Relaxed structures from a DFT study of interstitial H near the interface of HfO2 on GaN(0001)

They can include metastable forms and reference structures, such as a clean host or a free molecule. Learned potentials proposed many of the starting structures, and made any amorphous part.

A periodic cell (Ga150H9Hf72N150O146, charge -1), relaxed in HSE06:
527
Lattice="11.037 11.47 0 -11.92 11.47 0 0.3635 -0.1144 23.3649" pbc="T T T"
N -2.611 2.515 0.025
N 5.356 14.771 0.019
N -1.7 19.289 0.038
N 2.528 3.958 0.124
N -0.554 4.712 0.112
N 1.8 7.023 0.114
N -1.26 7.888 0.1
N -10.493 10.226 0.11
N -5.248 11.873 0.087
N -6.175 14.85 0.093
N 1.387 18.447 0.101
N 0.529 1.562 0.172
N 4.832 6.388 0.178
N -4.497 8.639 0.21
N 6.967 8.617 0.227
N -7.346 9.322 0.23
N 0.964 10.239 0.16
N 6.313 11.843 0.198
N -3.008 13.988 0.208
N -3.487 5.626 0.28
N -6.534 6.411 0.275
N 4.128 9.335 0.309
N 0.072 13.034 0.272
N 2.261 15.332 0.288
N -0.898 16.174 0.34
N -3.929 17.087 0.28
N -2.189 10.905 0.391
N 9.327 10.882 0.355
N -8.282 12.437 0.369
N 3.213 12.391 0.435
Ga 0.107 19.836 0.639
Ga -0.801 2.881 0.749
Ga 4.342 4.565 0.735
Ga 0.536 8.432 0.71
Ga -4.348 15.225 0.743
Ga -3.116 20.5 0.7
Ga 1.231 5.268 0.771
Ga -1.666 6.119 0.81
Ga -2.698 9.081 0.761
Ga -5.657 10.066 0.837
Ga -8.704 10.577 0.772
Ga 2.734 10.567 0.817
Ga -3.488 12.275 0.83
Ga 7.099 15.246 0.772
Ga 4.014 16.039 0.758
Ga 0.945 16.703 0.834
Ga 3.489 7.577 0.936
Ga 5.832 10.049 0.904
Ga 8.062 12.241 0.9
Ga 4.933 13.044 0.891
Ga -6.547 13.089 0.878
Ga -9.711 13.654 0.887
Ga -1.283 14.319 0.907
Ga -2.123 17.565 0.856
Ga -5.308 18.299 0.923
Ga 3.059 19.029 0.902
Ga -4.832 6.902 0.992
Ga -0.366 11.331 1.014
Ga 1.78 13.601 0.977
Ga -0.785 22.816 0.98
N -0.823 2.988 2.743
N -3.902 3.798 2.745
N 4.423 4.56 2.733
N 1.338 5.306 2.746
N 0.497 8.374 2.727
N 0.062 19.839 2.686
N -3.044 20.581 2.722
N -1.708 6.091 2.768
N -2.61 9.121 2.758
N -5.67 9.963 2.805
N 5.819 9.952 2.845
N 2.715 10.645 2.817
N -8.759 10.657 2.763
N -3.481 12.202 2.81
N 8.036 12.21 2.825
N -6.56 13.002 2.813
N 4.937 12.994 2.832
N -9.672 13.715 2.826
N -4.364 15.276 2.764
N 4.037 16.026 2.76
N 0.941 16.766 2.805
N -2.151 17.557 2.801
N -5.266 18.306 2.844
N 3.122 19.079 2.837
N -4.797 6.858 2.896
N 3.551 7.6 2.857
N -0.393 11.394 2.926
N 1.815 13.693 2.901
N -1.256 14.454 2.858
N -0.822 22.865 2.88
Ga 0.484 1.735 3.439
Ga -2.575 2.53 3.419
Ga 2.676 4.048 3.393
Ga -0.408 4.784 3.386
Ga -3.458 5.577 3.43
Ga 4.88 6.319 3.428
Ga 1.771 7.086 3.414
Ga -1.267 7.882 3.389
Ga 7.13 8.634 3.414
Ga -4.358 8.669 3.437
Ga -7.432 9.405 3.401
Ga 4.043 9.396 3.425
Ga 0.962 10.122 3.447
Ga -2.186 10.901 3.437
Ga 9.319 10.874 3.427
Ga -5.234 11.728 3.445
Ga -8.327 12.441 3.403
Ga 3.166 12.423 3.438
Ga -3.05 13.991 3.419
Ga -6.132 14.798 3.392
Ga 5.367 14.783 3.416
Ga 2.276 15.504 3.416
Ga -0.828 16.258 3.413
Ga -3.915 17.037 3.43
Ga 4.451 17.802 3.427
Ga 1.347 18.564 3.407
Ga -1.695 19.349 3.378
Ga 0.533 21.584 3.407
Ga 6.262 11.722 3.454
Ga 0.046 13.191 3.501
N 0.491 1.756 5.387
N 2.699 4.06 5.359
N -0.391 4.809 5.361
N -3.462 5.584 5.384
N 4.91 6.344 5.382
N 1.805 7.1 5.377
N -1.268 7.877 5.363
N 7.136 8.633 5.375
N -4.35 8.652 5.392
N -7.434 9.403 5.365
N 4.048 9.39 5.383
N 0.949 10.147 5.407
N -2.159 10.92 5.395
N 9.331 10.912 5.377
N -5.23 11.707 5.391
N 6.266 11.698 5.391
N 3.169 12.448 5.388
N -8.323 12.457 5.359
N 0.054 13.222 5.44
N -3.03 13.994 5.393
N 8.462 13.994 5.379
N -6.12 14.776 5.357
N 5.377 14.77 5.367
N 2.275 15.525 5.38
N -0.827 16.285 5.386
N -3.908 17.057 5.388
N 4.471 17.822 5.381
N 1.37 18.58 5.372
N -1.701 19.349 5.355
N 0.512 21.621 5.37
Ga 2.27 2.265 5.967
Ga -0.815 3.038 6.025
Ga 4.471 4.564 5.989
Ga 1.37 5.322 6.002
Ga -1.697 6.099 6.006
Ga -4.797 6.867 5.999
Ga 6.679 6.859 6.009
Ga 3.579 7.615 5.998
Ga 0.488 8.371 6.022
Ga -2.587 9.146 6.03
Ga 8.894 9.136 6.02
Ga -5.677 9.922 6.007
Ga 5.813 9.905 6
Ga -8.759 10.671 5.985
Ga 2.724 10.662 6.001
Ga -0.39 11.427 6.011
Ga 11.101 11.43 5.984
Ga -3.464 12.208 6.018
Ga 8.03 12.2 6.008
Ga -6.554 12.984 5.973
Ga 4.938 12.973 5.978
Ga 1.838 13.731 5.985
Ga -1.268 14.51 6.032
Ga -4.35 15.272 5.998
Ga 7.141 15.272 6
Ga 4.043 16.04 5.986
Ga 0.939 16.797 5.997
Ga -2.141 17.571 6.006
Ga 3.14 19.096 5.989
Ga 0.052 19.849 6.011
N 2.281 2.273 7.917
N 4.492 4.57 7.941
N 5.813 9.908 7.949
N -8.76 10.684 7.936
N 2.727 10.674 7.947
N 11.104 11.457 7.94
N -6.532 12.977 7.92
N 4.957 12.965 7.913
N 1.848 13.742 7.932
N 7.155 15.275 7.95
N 4.061 16.046 7.931
N -0.801 3.053 7.999
N 1.381 5.334 7.971
N -1.698 6.109 7.973
N -4.795 6.879 7.963
N 6.68 6.872 7.975
N 3.583 7.623 7.962
N 0.486 8.38 7.98
N -2.579 9.162 7.989
N 8.898 9.158 7.976
N -5.674 9.923 7.958
N -0.382 11.453 7.965
N -3.449 12.207 7.974
N 8.038 12.199 7.961
N -1.248 14.526 8.011
N -4.33 15.279 7.954
N 0.944 16.812 7.966
N -2.143 17.582 7.977
N 3.141 19.104 7.954
N 0.05 19.862 7.97
Ga 2.728 4.05 8.535
Ga 0.95 10.18 8.549
Ga -8.299 12.478 8.524
Ga 3.19 12.47 8.523
Ga 5.377 14.745 8.522
Ga -6.098 14.754 8.544
Ga 2.293 15.529 8.52
Ga 0.537 1.754 8.58
Ga -0.382 4.853 8.629
Ga -3.47 5.602 8.576
Ga 4.909 6.356 8.591
Ga 1.823 7.123 8.598
Ga -1.28 7.888 8.648
Ga -4.348 8.668 8.615
Ga 7.135 8.659 8.624
Ga -7.435 9.417 8.58
Ga 4.055 9.406 8.586
Ga -2.129 10.94 8.64
Ga 9.364 10.931 8.622
Ga -5.22 11.7 8.582
Ga 6.264 11.683 8.57
Ga 0.095 13.228 8.578
Ga -3.026 13.988 8.586
Ga 8.459 13.98 8.572
Ga -0.819 16.328 8.621
Ga -3.912 17.068 8.591
Ga 4.469 17.835 8.573
Ga 1.381 18.599 8.59
Ga -1.715 19.362 8.634
Ga 0.505 21.658 8.556
N -8.27 12.494 10.45
N 3.225 12.484 10.444
N 5.39 14.729 10.448
N 2.762 4.048 10.474
N -3.493 5.603 10.528
N -7.445 9.432 10.538
N 4.052 9.419 10.542
N 0.957 10.197 10.477
N -5.197 11.696 10.531
N 6.284 11.671 10.511
N 8.463 13.97 10.541
N -6.069 14.744 10.479
N 2.333 15.534 10.452
N 4.443 17.845 10.539
N 0.505 21.679 10.493
N 0.572 1.775 10.553
N -0.373 4.875 10.638
N 4.887 6.362 10.561
N 1.808 7.13 10.578
N -1.287 7.899 10.613
N -4.354 8.691 10.565
N 7.134 8.678 10.574
N 9.395 10.945 10.583
N -2.103 10.961 10.608
N 0.136 13.248 10.552
N -3.014 13.983 10.558
N -0.805 16.354 10.632
N -3.927 17.072 10.551
N 1.361 18.605 10.572
N -1.717 19.379 10.593
Ga -1.229 14.524 11.05
Ga 7.119 15.267 11.039
Ga 2.371 2.278 11.111
Ga -0.793 3.044 11.05
Ga 4.528 4.533 11.095
Ga 1.467 5.3 11.117
Ga -4.808 6.913 11.114
Ga 6.673 6.907 11.143
Ga 0.482 8.46 11.115
Ga -8.765 10.735 11.074
Ga 2.726 10.724 11.057
Ga 8.023 12.153 11.142
Ga -6.516 12.976 11.141
Ga 4.979 12.96 11.139
Ga 1.952 13.757 11.075
Ga -4.338 15.273 11.111
Ga 4.098 16.013 11.069
Ga 1.036 16.769 11.111
Ga 0.042 19.935 11.121
Ga 3.574 7.665 11.186
Ga 5.796 9.94 11.243
Ga -5.696 9.956 11.213
Ga -0.322 11.45 11.197
Ga 11.148 11.462 11.241
Ga -3.462 12.188 11.193
Ga 3.123 19.139 11.167
Ga -1.773 6.137 11.294
Ga -2.602 9.183 11.329
Ga 8.889 9.179 11.324
Ga -2.197 17.624 11.264
O 2.571 11.012 12.842
O -0.855 2.836 12.899
O 2.036 5.312 12.93
H -2.674 9.303 12.887
H 8.839 9.295 12.884
O -8.987 11.052 12.854
O 5.032 12.698 12.936
O -6.56 12.76 12.938
O 2.1 13.916 12.936
O -1.257 14.347 12.896
O 7.105 15.194 12.912
O -7.14 15.661 12.916
O 4.396 15.733 12.893
O 1.61 16.767 12.928
O 2.501 2.405 13.009
O -5.066 6.941 12.953
O 6.407 6.921 12.987
O 0.652 8.648 12.982
O -4.272 15.254 13.011
O 2.929 19.364 13.05
O 0.194 20.099 13.003
O 0.338 0.105 13.109
O -2.214 6.256 13.075
O 3.4 7.889 13.069
O 5.734 9.89 13.111
O -5.81 9.958 13.075
O -0.047 11.51 13.052
O 7.946 12.109 13.051
O -3.601 12.22 13.128
O -2.609 17.839 13.05
Hf 1.558 7.093 13.913
Hf 0.3 13.345 13.86
Hf 8.4 13.969 13.879
Hf 1.085 18.519 13.91
Hf 0.681 1.951 13.976
Hf -5.032 5.146 14.035
Hf -2.963 14.018 14.025
Hf -5.561 16.582 14.048
Hf -6.371 8.046 14.145
Hf -8.023 12.347 14.13
Hf 5.14 8.066 14.195
Hf 3.61 12.197 14.16
Hf 3.298 4.37 14.296
Hf -10.246 10.219 14.345
Hf 1.276 10.214 14.325
Hf 2.915 15.775 14.25
Hf -4.627 11.045 14.504
O 4.654 6.018 14.567
Hf 6.926 11.077 14.555
O 4.26 17.542 14.565
O -0.022 6.038 14.688
O -0.496 17.503 14.758
O -4.691 9.003 14.921
Hf -2.526 17.748 14.946
Hf -2.018 6.182 15
O 1.582 12.26 15.036
O -2.413 4.131 15.054
O 6.739 9.068 15.146
O 3.189 10.348 15.109
O -8.372 10.517 15.149
O -1.38 13.148 15.13
O 1.073 14.831 15.082
O 1.496 3.465 15.169
O -10.075 12.299 15.151
O -1.009 1.839 15.33
O 3.626 13.986 15.271
O -2.521 15.672 15.278
O 2.419 5.961 15.416
O 7.338 13.202 15.429
O -7.973 14.036 15.442
O 1.982 17.34 15.447
O -4.011 6.355 15.548
O 1.387 8.358 15.492
O 5.245 11.739 15.548
O -6.281 11.922 15.459
O -4.511 17.703 15.48
O 1.074 19.752 15.478
O -4.032 13.426 15.675
O 5.628 15.606 15.706
O -0.64 21.618 15.748
O -0.147 10.282 15.766
O -3.012 10.735 15.781
O -5.855 15.554 15.754
O 8.449 10.765 15.981
O 4.304 8.255 16.077
O -7.177 8.437 16.079
O -1.788 7.985 16.241
Hf 0.294 16.295 16.244
O -2.316 19.4 16.22
Hf 0.725 5.005 16.342
Hf -3.732 8.844 16.639
Hf -1.347 11.7 16.583
Hf 5.644 13.686 16.61
Hf 10.306 11.666 16.67
Hf -6.048 13.698 16.698
Hf 7.798 8.948 16.841
Hf -7.254 10.508 16.835
Hf 2.131 13.557 16.827
Hf -2.04 3.197 16.912
O -1.384 5.282 16.899
Hf 4.119 10.22 16.926
Hf 2.586 18.661 16.949
Hf 2.436 2.279 17.036
Hf 3.012 7.06 17.086
Hf -0.089 8.663 17.109
O -5.242 10.183 17.095
Hf -2.858 14.653 17.098
O 0.27 12.868 17.242
O 4.138 17.289 17.23
Hf -0.496 20.037 17.204
Hf -4.845 5.488 17.346
O 4.698 5.892 17.344
O 1.881 15.619 17.339
O 0.054 3.463 17.434
O 2.449 4.488 17.381
O 3.186 11.939 17.434
Hf -5.217 16.849 17.386
O -0.003 17.914 17.448
O 0.767 6.713 17.493
O 6.024 9.88 17.524
O 7.14 15.007 17.523
O 0.859 1.123 17.591
O -8.441 12.036 17.626
O -0.869 15.339 17.57
O -3.041 16.701 17.743
O 2.496 9.003 17.826
O 4.04 14.302 17.823
O -4.7 14.799 17.79
O -4.703 7.533 17.857
O 1.49 20.294 17.884
O -2.143 12.999 18.007
O 9.374 12.961 18.035
O 7.261 7.305 18.059
O -0.922 10.309 18.121
O -7.558 14.322 18.055
O -1.364 21.703 18.129
O -5.991 12.281 18.26
O 5.781 12.485 18.261
O -3.361 9.562 18.643
O -7.109 9.801 18.745
Hf 3.381 16.065 18.716
Hf 3.877 4.72 18.837
O -3.039 5.985 18.756
O 8.118 9.725 18.778
Hf -1.09 5.873 18.871
Hf -1.467 17.17 18.898
O 1.883 13.546 18.996
Hf -0.205 13.785 19.02
O 2.596 18.234 19.005
O -1.322 19.297 19.004
O 3.05 6.672 19.149
O -0.885 7.863 19.082
Hf 0.053 2.301 19.168
Hf -5.19 10.555 19.16
O 5.436 16.461 19.194
O 2.117 2.778 19.302
O 4.275 10.489 19.273
O -6.025 16.378 19.281
Hf 6.372 10.814 19.358
Hf 3.805 12.679 19.4
O -1.315 3.892 19.512
Hf -7.73 12.579 19.634
Hf -3.741 7.658 19.725
Hf -8.66 8.943 19.712
Hf 2.768 9.174 19.82
Hf -1.93 10.571 19.886
Hf 9.684 10.554 19.946
O -1.449 15.299 19.904
Hf 7.794 7.708 19.98
O 1.798 16.028 20
O 1.781 10.735 20.213
O -0.723 12.238 20.179
O 0.008 0.605 20.278
O -9.085 10.823 20.283
O 4.22 14.563 20.34
O -3.688 11.627 20.35
O -5.19 8.916 20.462
O -2.662 17.831 20.477
O 6.357 9.126 20.622
O 8.082 11.73 20.587
O -6.309 11.519 20.687
O -6.594 13.962 20.709
O 1.285 8.007 20.817
O 5.509 12.247 20.795
O 1.23 5.169 20.85
O -2.52 8.772 20.902
O -0.195 17.445 20.856
O 0.918 19.599 20.858
O 3.791 4.727 20.955
O -1.42 6.055 21.019
O -2.897 20.387 21.033
O -7.603 7.883 21.146
O -4.225 14.709 21.148
Hf 5.639 16.04 21.097
O -4.633 6.477 21.209
O 6.644 6.533 21.212
O 3.888 8.102 21.167
O 0.524 14.082 21.211
O 7.471 14.95 21.209
Hf -5.798 15.809 21.193
Hf 1.968 17.826 21.155
Hf -1.117 19.342 21.18
O -0.761 21.377 21.232
O 0.128 2.887 21.257
Hf 2.564 6.511 21.321
Hf -0.682 8.044 21.323
O -0.541 10.112 21.341
O 2.7 12.746 21.358
O -9.074 12.993 21.355
Hf 2.105 3.401 21.457
Hf 0.804 11.825 21.547
Hf -4.923 12.826 21.466
Hf 2.516 14.791 21.501
O 3.707 16.645 21.491
Hf -1.446 4.077 21.574
Hf -10.463 11.413 21.611
Hf -0.563 15.665 21.656
Hf 7.031 12.943 21.773
Hf -5.872 7.985 22.113
H 1.243 16.216 22.114
Hf 5.635 8.076 22.158
H -3.559 17.101 22.631
H -3.268 5.761 22.665
H -1.696 10.772 22.747
H 9.755 10.8 22.708
H -7.953 12.431 22.72
H 3.521 12.334 22.774
